First-principles data

formula  symmetry  functional  remark  c-axis Drude plasma frequency [eV]  out-of-plane (c-axis) ρλ product [10⁻¹⁶ Ω m²]
NbZrN  P4/nmm  r2SCAN  doubtful  2.185  40.04
SrZrAu2Zn2  P-3m1  PBEsol  doubtful  2.342  38.15